DFT results

HSE06 hybrid DFT run on HfZrO4 (Pc), interstitial H, net spin 0 μB at charge +1 and 1 μB at charge 0 (remark: one charge is never the lowest (negative U); such energies were too low in their lab check) finished: vertical photoionization energy (electron release from charge 0) = 1.56 eV
HSE06 hybrid DFT run on monoclinic hafnium dioxide (P21/c), Al_Hf, total magnetic moment 2 μB for q = +1 and 1 μB for q = 0 (remark: the same atoms are lower as another defect; the host also self-traps holes; such energies were too low in their lab check) finished: vertical photoionization energy (hole release from charge +1) = 1.66 eV
HISS run on bixbyite In2O3 (Ia-3), Al on In's site, on the In site with 6 O neighbours at a mean 2.18 Å, net spin 1 μB at charge +1 and 0 μB at charge 0, in a metastable form at charge +1 (remark: the host also self-traps holes; such values missed their lab check) finished: vertical photoionization energy (hole release from charge +1) = 2.30 eV
HISS run on monoclinic gallia, H_i-v_O, O site with 3 Ga ligands, mean bond length 1.91 Å, net spin moment 0 μB when the charge is +3 and 1 μB when it is +2, metastable geometry at charge +3 (remark: it has rearranged away from the named sites; one charge is never the lowest (negative U); the pair isn't bound at some charges; such values missed their lab check) finished: vertical photoionization energy (electron release from charge +2) = 4.41 eV
DD-r2SCAN run on α-quartz SiO2 (P3221), vacancy of O, net spin 0 μB at charge 0 and 1 μB at charge -1 (remark: the same atoms are lower as another defect; such values missed their lab check) finished: vertical photoionization energy (electron release from charge -1) = 3.02 eV, vertical emission energy if radiative (hole capture at charge -1) = 7.56 eV
HISS run on β-trisilicon tetranitride, Fe_i, total magnetic moment 2 μB for q = -2 and 1 μB for q = -3 (remark: the same atoms are lower as another defect; may be a broken-symmetry spin state; such values missed their lab check) finished: vertical photoionization energy (electron release from charge -3) = 1.17 eV, vertical emission energy if radiative (hole capture at charge -3) = 5.46 eV
HISS run on InGaZnO4 (indium gallium zinc oxide) (P2/m), P_O, ordered cation arrangement, at the O site with 3 In and 1 Zn nearest neighbours, mean distance 2.12 Å, net magnetization 0 μB in charge state +7 and 1 μB in charge state +6, metastable structure in charge state +6 (remark: it has rearranged away from the named sites; one charge is never the lowest (negative U); an unsure charge correction; such values missed their lab check) finished: vertical photoionization energy (electron release from charge +6) = 3.11 eV, vertical emission energy if radiative (hole capture at charge +6) = 0.93 eV
r2SCAN meta-GGA run on 4H-SiC (P63mc), S on C's site, on the hexagonal site of C, net spin 0 μB at charge +2 and 1 μB at charge +1 (remark: such energies were too low in their lab check) finished: vertical photoionization energy (electron release from charge +1) = 1.13 eV, vertical emission energy if radiative (hole capture at charge +1) = 1.48 eV
r2SCAN meta-GGA run on GaN (gallium mononitride), v_N-Sn_Ga, total magnetic moment 1 μB for q = +1 and 0 μB for q = 0 (remark: such energies were too low in their lab check) finished: vertical photoionization energy (electron release from charge 0) = 1.06 eV, vertical emission energy if radiative (hole capture at charge 0) = 1.31 eV